First-principles data

CsCuCrF6 (Imma) | a test of r2SCAN+U's magnetic order (no splitting calculated) | mean altermagnetic splitting in HSE06: 0.000 eV